Task: estimate the DFT (r2SCAN) result for tetragonal NbSe₄ [P4/mcc].
Answer: bulk modulus 56 GPa

Task: estimate the DFT (r2SCAN) result for the (130) surface of LaCo4Ru [Cmmm].
Answer: work function 3.6 eV

Q: What does DFT (r2SCAN) give for tetragonal Be₃Mn [P-4m2]?
A: The shear modulus is 147 GPa and the Young's modulus is 309 GPa.

Task: estimate the hybrid DFT (HSE06) result for tetragonal GeO₄Tc [I4₁md].
Answer: calculated least direct gap 2.16 eV

Q: What does DFT (r2SCAN) give for triclinic FO₂V [P1]?
A: The bulk modulus is 31 GPa.

Task: estimate the DFT (r2SCAN) result for MgGa2O2 [C2/m].
Answer: density 4.08 g/cm³, energy above competing phases 348 meV/atom, cohesive energy 4.18 eV/atom and states at Fermi level 0.12 per eV per atom

Q: What does r2SCAN+U give for trigonal MoO₆Ta₂ [P-31m]?
A: The formation energy is -2.7 eV per atom.

Q: What does r2SCAN+U give for SrCuMn2O5 [P212121]?
A: The net magnetic moment is 0.0 μB per atom.

Q: What does DFT (r2SCAN) give for tetragonal CNb₆ [P4/mmm]?
A: The volume is 16 Å³ per atom.

Q: What does DFT (r2SCAN) give for monoclinic BaMnSbSe₄ [C2/m]?
A: The volume is 32 Å³ per atom.

Q: What does r2SCAN+U+rVV10 give for monoclinic CrF₇Sn [C2/c]?
A: The net magnetic moment is 0.0 μB per atom.

Q: What does DFT (r2SCAN) give for a (010)-oriented orthorhombic Cu₃Te₅Ti₂Tl surface [Cmcm]?
A: The surface energy is 0.1 J/m².